r2SCAN+rVV10 predicts that the reaction O-WF5* + AlMe3 → O-WMeF4* + AlMe2F (ligand swap with a co-reactant; following O-H* + WF6 → O-WF5* + HF; the grafted W is bonded to one O of the surface) on alpha-cristobalite SiO2 (101) surface, single silanol coverage 4.9 /nm² (periodic surface cell, 1.63 nm²) (remark: not checked against measurements; a higher saddle may lie on the way; a lower path may exist) has an activation barrier (from the adsorbed state) of 0.78 eV, a transition-state energy (relative to the separated reactants) of -0.32 eV and a reverse barrier (from the adsorbed products) of 0.38 eV.